Formula; Space group; System; Method; Remark; Result
wurtzite AlN; P6₃mc; vacancy–C complex (Vac_N–C_N), charge +2, Cs symmetry; r2SCAN meta-GGA; -; "average distance between the defect C atom and 2 neighboring Al atoms 1.875 Å; total magnetic moment (spin contribution) 0 μ_B"
diamond cubic Si; Fd3̄m; Zn–S complex (Zn_Si–S_Si), net spin 1 μB at charge +1 and 0 μB at charge 0; HSE06 + one-dimensional multiphonon theory; "the carrier changes its orbital on the way; from an extrapolated curve; such values missed their lab check badly, and real capture can be far faster"; "hole capture cross-section σp at 300 K via direct multiphonon emission, defect charge q = 0 before capture 1.4e-14 cm²; hole capture cross-section σp at 150 K via direct multiphonon emission, defect charge q = 0 before capture 1.7e-14 cm²; hole capture cross-section σp at 450 K via direct multiphonon emission, defect charge q = 0 before capture 1.1e-14 cm²; hole capture coefficient Cp at 300 K by direct multiphonon capture, initial charge state 0 2.1e-07 cm³/s; thermal activation energy of σp near 300 K, hole capture by the defect in charge state 0 -0.01 eV"